{"formula": "interstitial H in amorphous In-Ga-Zn oxide (In:Ga:Zn = 1:1:2)", "case": "charge -1, with H bonded to Zn at 1.76 Å, Zn at 1.77 Å, and 2.50 Å from the nearest O", "xc": "DFT-r2SCAN", "remark": "a learned potential made the glass; this method's wavenumbers just missed their lab check", "highest harmonic vibrational frequency of H [cm^-1]": 1294, "H Bader charge [e]": -0.48}
{"formula": "one antimony atom on an unsupported 1T-phase PtSe2 monolayer with one selenium vacancy on the upper side", "xc": "RPBE on r2SCAN+rVV10 geometries", "remark": "the same calculation in r2SCAN+rVV10 missed its lab check; may not be converged", "−ΔE_ads at the most stable site, relative to the free atom [eV]": 2.76, "saddle-point energy for permeation relative to the free atom [eV]": 0.04, "energy at the most stable site relative to an adatom on the pristine sheet [eV]": -2.34, "transition-state energy for passing through the sheet, relative to an adatom on the pristine sheet [eV]": 0.46}
{"formula": "gas-phase reaction SiHBr3 → SiBr2 + HBr", "xc": "r2SCAN-D4//PBE0-D3(BJ)", "remark": "not checked against measurements", "enthalpy change for the reaction at 298 K [kJ/mol]": 226.4}
{"formula": "amorphous Al2O3 on β-Ga2O3(-201)", "case": "Ga atom (bonded to 4 O at 1.83 to 1.87 Å; 5.2 Å into the β-Ga2O3 from the interface) in a stack", "xc": "PBEsol ΔSCF on HSE06 geometries", "remark": "atoms' shifts narrowly missed their lab check; one small model of the interface; the glass has partly ordered", "Ga 2p core-level shift relative to the mean binding energy inside the β-Ga2O3 [eV]": -0.08, "initial-state part of the Ga 2p shift (relative to the mean line inside the β-Ga2O3) [eV]": 0.05, "final-state (screening) part of the Ga 2p shift (relative to the mean line inside the β-Ga2O3) [eV]": -0.13}
{"formula": "zinc-blende GeSi", "sg": "F-43m", "case": "Mg on Si's site, ordered model, charge -2", "xc": "DFT-r2SCAN", "d(Mg–Ge) for the 4 closest Ge atoms [angstrom]": 2.50, "spring constant along the Mg–Ge axis for each of the 4 nearest Ge atoms [eV/Å²]": 6.2}
{"formula": "reaction Ru(dmpd)2* + H* → Ru(dmpd)* + Hdmpd* on Ru(10-15)", "case": "Hdmpd: 2,4-dimethyl-1,3-pentadiene, dmpd: 2,4-dimethylpentadienyl", "xc": "optB88-vdW//rev-vdW-DF2", "remark": "the same calculation in rev-vdW-DF2 missed its lab check; only an estimate, as no saddle converged", "activation energy relative to the separately adsorbed reactants [eV]": 1.46}
{"formula": "bare anatase TiO2(101) surface", "case": "etch step *Ti + *OH + HF(g) → *Ti-F + H2O(g) (HF turning OH into H2O; once the site has reacted with 1 HF), 1.16 nm² slab cell", "xc": "RPBE//r2SCAN+rVV10", "remark": "not checked against measurements; other bonds change too", "energy of the separated products relative to the separated reactants, at the most favourable site found [eV]": -0.34}
{"formula": "gaseous TiCl", "xc": "ωB97M-V//PBE0-D3(BJ)", "spin multiplicity 2S+1 of the electronic ground state": 4}
{"formula": "amorphous Al2O3 with 7.2×10¹⁴ OH/cm²", "case": "reaction O-H* + RuCpEt(CO)2 → O-Ru(C5H5)(CO)2* + C2H6 (RuCpEt(CO)2 = dicarbonyl(cyclopentadienyl)(ethyl)ruthenium), in-plane cell area 1.11 nm²", "xc": "optB88-vdW//r2SCAN+rVV10", "remark": "not checked against measurements; one patch of a glass that a learned potential made; the slab has a lower form", "adsorbed-product state energy with respect to the isolated reactants [eV]": -1.18, "ΔE, separated reactants → separated products [eV]": -0.92, "energy required to desorb the gaseous product [eV]": 0.26}
{"formula": "amine-functionalized monoclinic HfO2(001) bearing 3.8 bridging NH2 and 3.8 bridging OH groups per square nanometer", "case": "reaction O-H* + SiMe3(NMe2) → O-SiMe3* + HNMe2 (SiMe3(NMe2) = (dimethylamino)trimethylsilane), lateral cell area 1.06 nm², under 10 Pa of gas", "xc": "transition-state theory on HSE06-D3(BJ)//r2SCAN+rVV10", "remark": "r2SCAN+rVV10 missed its lab check on sticking probabilities; a lower path may exist; the slab has a lower form; with estimated vibrations", "base-10 logarithm of the per-site net rate in s⁻¹ at 150 °C, assuming no competing reactions": -19.5, "base-10 logarithm of the per-site net rate in s⁻¹ at 250 °C, assuming no competing reactions": -16.3, "base-10 logarithm of the per-site net rate in s⁻¹ at 350 °C, assuming no competing reactions": -14.1, "base-10 logarithm of the per-site net rate in s⁻¹ at 450 °C, assuming no competing reactions": -12.4}
{"formula": "Si2H6 adsorbed on the bare (0001) facet of Ti", "case": "coverage 0.84 per nm², reacted: split into Si2H2 (on Ti) and 4 × H (on Ti), 4 Si-H bonds opened", "xc": "rev-vdW-DF2", "remark": "the program warned about an electronic state", "shortest bond from adsorbate Si to surface Ti [angstrom]": 2.46}
{"formula": "α-cristobalite SiO2(101) with a single-silanol density of 4.9 nm⁻²", "case": "band of the C-C stretch of CH bonded to two C and Hf (the higher in wavenumber of 2 such; 2 modes per cell) at the reacting site before the step O-Hf(C5H5)(NMe2)2* → O-HfH(C5H5)(NMe2)* + MeN=CH2 (earlier: HfCp(NMe2)3 binds at O-H and loses NMe2 as HNMe2), 1.6 nm² per periodic cell", "xc": "r2SCAN+rVV10", "remark": "such values missed their lab check in r2SCAN+rVV10", "harmonic vibrational frequency of the band's lowest mode [cm^-1]": 1389, "ν̃_harm of the band's highest-wavenumber component [cm^-1]": 1395}
{"formula": "c-boron monophosphide", "case": "molybdenum interstitial (Mo(i))", "xc": "DD-RSH-CAM", "remark": "a lower state may be missing; this method missed its lab check on levels", "full width at half maximum of the emission band at 300 K for electron capture at charge +1 [eV]": 0.22}
{"formula": "Na–Pd pair (neutral atoms, isolated)", "case": "most stable electronic state found within the spin-unrestricted approach", "xc": "scalar-relativistic r2SCAN", "expectation value of the S² operator with the atoms 0.5 Å apart": 0.76, "expectation value of the S² operator with the atoms 0.6 Å apart": 1.87, "expectation value of the S² operator with the atoms 0.7 Å apart": 1.00, "expectation value of the S² operator with the atoms 0.8 Å apart": 0.77, "expectation value of the S² operator with the atoms 0.9 Å apart": 0.76, "expectation value of the S² operator with the atoms 1 Å apart": 0.76}
{"formula": "amorphous InGaZnO4", "case": "Ga atom (neighbours O at 1.79, 1.85 and 1.89 Å; H at 1.61 Å; nearest metal Ga at 2.99 Å; 1.61 Å from the defect) at an O vacancy holding one H (charge +1; as H on metal; the missing O was bonded to 1 In, 1 Ga and 2 Zn; nearest metals Ga at 1.9 Å, Zn at 2.3 Å, Zn at 2.4 Å, In at 2.5 Å and Zn at 3.2 Å)", "xc": "HSE06 ΔSCF on r2SCAN geometries", "remark": "not checked against measurements; a learned potential made the glass; without the cell's charged background, about 0.2 eV higher per unit of positive charge", "Ga 2p BE shift vs. mean Ga BE of the defect-free film [eV]": -0.09}
{"formula": "gas-phase dissociative electron attachment e⁻ + RhCp(chd) → Rh(chd) + Cp⁻", "case": "chd: 1,3-cyclohexadiene", "xc": "B2GP-PLYP-D3(BJ)//ωB97X-D3(BJ)", "remark": "not checked against measurements", "thermochemical threshold at 0 K [eV]": 3.13}
{"formula": "a-In-Ga-Zn-O (In:Ga:Zn = 2:1:3) containing an H_i defect", "xc": "DD-PBE0", "remark": "a learned potential made the glass; not checked against measurements; in r2SCAN it would probably ionise first at some sites", "standard deviation over sites of the lowest single-hop migration barrier for H moving between metal atoms, charge state -1 [eV]": 0.27}
{"formula": "wurtzite gallium mononitride", "sg": "P6_3mc", "case": "vacancy–iron complex (V(N)–Fe(Ga)), charge +3, spin 5/2, about C3v symmetry, nucleus: Ga with 4 N at 1.94 to 1.96 Å, 4.11 Å from the atom with the most spin, mean of 3 alike", "xc": "DD-PBE0 on HSE06 geometries", "remark": "the isotropic part lacks core polarization", "Fermi contact term for ⁶⁹Ga [MHz]": -0.52, "Ga-69 dipolar hyperfine constant A_dip (A∥ = A_iso + 2A_dip) [MHz]": 0.26}
{"formula": "pristine (100) surface of TiN", "case": "reaction [C2H2N3]* + Ru(EtCp)2 → EtCp* + [C2H2N3]Ru(EtCp)* (Ru(EtCp)2 = bis(ethylcyclopentadienyl)ruthenium) at a full inhibitor layer of 1,2,4-triazole (bound by triazole → C2H2N3* + ½ H2; 5.6 per nm²), less one molecule per cell,, in-plane cell area 1.78 nm²", "xc": "rev-vdW-DF2//r2SCAN+rVV10", "remark": "not checked against measurements; a lower path may exist; from a constrained structure, not a true saddle", "apparent barrier (transition state vs. separated reactants) [eV]": 5.02, "activation barrier relative to the adsorbed state [eV]": 5.89}
{"formula": "(10-14) facet of CoCl2", "case": "ligand transfer Cl* + HCOOH → HCOO* + HCl, which hands HCOO to a top Co atom (originally bonded to 5 Cl), 1.49 nm² slab cell", "xc": "transition-state theory on RPBE//r2SCAN+rVV10", "remark": "r2SCAN+rVV10 missed its lab check on barriers; the products lie above the transition state", "common logarithm of the reaction frequency per free site in s⁻¹ at 150 °C, gas supplied at 1 Torr": -9.6, "common logarithm of the reaction frequency per free site in s⁻¹ at 250 °C, gas supplied at 1 Torr": -7.6, "common logarithm of the reaction frequency per free site in s⁻¹ at 350 °C, gas supplied at 1 Torr": -6.2, "lg(k/s⁻¹) at 150 °C, reactant already adsorbed": 0.0, "lg(k/s⁻¹) at 250 °C, reactant already adsorbed": 2.4, "lg(k/s⁻¹) at 350 °C, reactant already adsorbed": 4.0}
{"formula": "an isolated pair of neutral Na and Re atoms", "case": "lowest electronic state found, relative to the separate atoms", "xc": "scalar-relativistic ωB97M-V", "remark": "not checked against measurements", "potential energy of interaction with the atoms 0.6 Å apart [eV]": 655.5, "potential energy of interaction with the atoms 0.7 Å apart [eV]": 377.1, "potential energy of interaction with the atoms 0.8 Å apart [eV]": 231.5}
{"formula": "free-electron attachment to gas-phase Ir(OH) producing the atomic iridium anion and neutral OH", "xc": "ωB97M-V//ωB97X-D3(BJ)", "remark": "not checked against measurements", "thermochemical threshold at 0 K [eV]": 1.96}
{"formula": "the reaction SiClF2* → SiClF* + F* on Si-terminated IrSi(011) (axes b < a < c)", "xc": "optB88-vdW//rev-vdW-DF2", "remark": "not checked against measurements", "energy of reaction with all species adsorbed separately [eV]": -0.43}
{"formula": "amorphous In-Ga-Zn oxide (In:Ga:Zn = 4:2:3)", "case": "Zn atom (neighbours O at 1.90, 1.91, 2.07 and 2.42 Å; nearest metal Zn at 2.85 Å; 2.22 Å from the defect) at an O vacancy (charge +1; the missing O was bonded to 1 In, 1 Ga and 2 Zn; nearest metals Ga at 1.9 Å, Zn at 2.2 Å, Zn at 2.2 Å, In at 2.9 Å and Ga at 3.2 Å)", "xc": "DFT-r2SCAN", "remark": "not checked against measurements; a learned potential made the glass; the isotropic part lacks core polarization; this form is never the stable one in HSE06", "a_iso(⁶⁷Zn) [MHz]": 42.5, "⁶⁷Zn hyperfine tensor eigenvalue closest to zero [MHz]": 37.6, "intermediate-magnitude principal component of the zinc-67 hyperfine interaction [MHz]": 38.5, "zinc-67 principal hyperfine parameter A of largest magnitude [MHz]": 51.4}
{"formula": "adlayer of CoCp on Co(0001)", "case": "slab cell with a surface area of 1.33 nm²", "xc": "RPBE//rev-vdW-DF2", "remark": "not checked against measurements; at best metastable in rev-vdW-DF2", "mean formation energy per adsorbate at 3.8 per nm², against Co(s), CH4(g) and H2(g) [eV]": 7.26}
{"formula": "Si(100)-(2×1), with one H on each dimer atom, then modified (added HCl: 0.8 per nm²)", "case": "recoil ejection of Cl from the surface, kick along the outward normal to the Cl atom, which has 1 Cl-Si bond to the surface and is outermost, 1.18 nm² cell at 0 K, one trajectory after a recoil of 5.014 eV", "xc": "r2SCAN molecular dynamics", "m(Cl) within the atomic spheres at t = 10.17 fs [μB]": 0.00, "m(Cl) within the atomic spheres at t = 22.44 fs [μB]": 0.00, "m(Cl) within the atomic spheres at t = 35.64 fs [μB]": 0.00, "m(Cl) within the atomic spheres at t = 53.24 fs [μB]": 0.32, "m(Cl) within the atomic spheres at t = 77.44 fs [μB]": 0.44}
{"formula": "bare W(100) slab", "case": "one impact of a neutral 25 eV He atom, incidence along the surface normal, impact parameter 1.19 Å with respect to first-layer W and 1.11 Å with respect to W at 1.5 Å depth, surface temperature 0 K, depth counted downward from the top host atom", "xc": "r2SCAN molecular dynamics", "remark": "one trajectory, not a mean", "potential energy gain after 82.1 fs [eV]": 1.27}
{"formula": "TiN(001)/a-Al2O3/TiN(001) stack with an interstitial H", "case": "d = 1.1 Å from the electrode's outermost plane, interface 1, 8.6×10¹³ cm^-2", "xc": "DFT-r2SCAN", "remark": "one site in one model", "number of electrons transferred from the defect to the electrode (Bader)": 0.33, "shortest bond length of the H atom, to N [angstrom]": 1.02, "QTAIM atomic charge of H [e]": 0.36}
{"formula": "gas-phase dissociative ionization e⁻ + MgCp → Mg + Cp⁺ + 2 e⁻", "xc": "B2GP-PLYP-D3(BJ)//ωB97X-D3(BJ)", "remark": "not checked against measurements", "thermochemical threshold at 0 K [eV]": 10.18}
{"formula": "freestanding Hf0.5Zr0.5O2 membrane with (110) faces and 8 cation layers, derived from the monoclinic P21/c polymorph", "case": "Hf and Zr ordered in alternating planes, 3 × (O → NH) per face per 38 Å² surface cell", "xc": "r2SCAN+rVV10", "remark": "not checked against measurements", "average cation Bader charge in cation layer 1 from the surface (averaged over both surfaces) [e]": 2.50, "average cation Bader charge in cation layer 2 from the surface (averaged over both surfaces) [e]": 2.59, "average cation Bader charge in cation layer 3 from the surface (averaged over both surfaces) [e]": 2.65, "average cation Bader charge in cation layer 4 from the surface (averaged over both surfaces) [e]": 2.66}
{"formula": "reaction Si(GeH3)(OH)2-GeH3 + HF + CH3COOH (aq, Si-Ge cleavage, SiGe cluster model)", "case": "explicit solvation by 3 extra waters, 1 molar etchant in preassociated form, associative channel", "xc": "LC-ωPBE-D3(BJ)/SMD//B3LYP-D4", "remark": "this method missed its lab check", "Gibbs free energy of association of the separated reactants into the reactant complex at 25 °C [kJ/mol]": 18.7, "first transition-state free energy with respect to infinitely separated reactants (silicon–fluorine bond formation and hydrogen transfer, 25 °C) [kJ/mol]": 50.6, "G(first intermediate, adduct) − G(separated reactants) at 25 °C [kJ/mol]": 44.6, "ΔG(isolated reactants → transition state 2) for cleavage of the Si–Ge bond at 25 °C [kJ/mol]": 71.2, "Gibbs free energy of the second intermediate (bond cleaved, new group on the central atom) relative to the separated reactants at 25 °C [kJ/mol]": 56.7, "Gibbs free energy of TS3 (2 H transfers) relative to the separated reactants at 25 °C [kJ/mol]": 52.5}
{"formula": "the aqueous cleavage of the Si-N bond of SiF3-NHSiH3 (a cluster model of silicon nitride) by water (helped by ethylenediamine)", "case": "3 further explicit waters, etchant at 1 mol/L, associative path", "xc": "PBE0-D3(BJ)/SMD//B3LYP-D4", "remark": "this method missed its lab check; another path, with a much lower barrier, may be taken instead; ωB97M-V's Si-N barriers are far below those from measured etch rates", "largest free energy barrier at 25 °C measured from the reactants or any preceding minimum [kJ/mol]": 40.3, "log10 k (Eyring, per bond, k in s⁻¹, 25 °C, 1 M etchant)": 5.7}